Calculated properties

Task: estimate the r²SCAN on r²SCAN+rVV10 geometries result for a surface O atom (bonded to Si; accepting an H bond from N, accepting an H bond from O; 0.1 Å below the adsorbate-free surface's top heavy atom) beside reacted Sn(NMe2)4 (turned into C8H26N4Sn (with H2 from the slab, on O)) on (0001) face of low quartz (α-SiO₂), terminated by geminal silanols at 9.7 per nm² (coverage 0.70 per nm²) (remark: other products may be lower).
Answer: Bader charge of O (ground state) -1.52 e and Bader charge of O (with the core hole, counting its charge) -0.85 e